Calculated properties

Crystal	Method	Remark	Barrier height Φ<sub>Bn</sub> [eV]	Barrier height Φ<sub>Bp</sub> [eV]
SiGe(110) with a V<sub>3</sub>Rh overlayer	r²SCAN with HSE06 band edges	this method failed its lab check	0.76	0.28